Simulation summary

L10 CuNi (#123), uniaxial [110] strain of +1% / DFT (PBEsol) / mean magnitude of the group velocity on the Fermi surface: 2.809 10⁵ m/s / elastic strain energy: 0.361 meV per atom / uniaxial stress σ (positive in tension): 1.084 GPa